Computed values

Compound	Space group	Case	Method	Remark	Isotropic ⁹¹Zr hyperfine coupling a [MHz]
monoclinic ZrO2	P21/c	Ca on Zr's site next to Cl on O's site, charge 0, spin 1/2, on the O site with 3 Zr at a mean 2.09 Å, about C1 symmetry, nucleus: Zr with 6 O at 2.06 to 2.19 Å and 1 Cl at 2.48 Å, 4.42 Å from the atom with the most spin	DD-PBE0 on HSE06 geometries	this charge is never the stable one; the isotropic part is numerically unsure by about 3 MHz; the isotropic part lacks core polarization	-1.98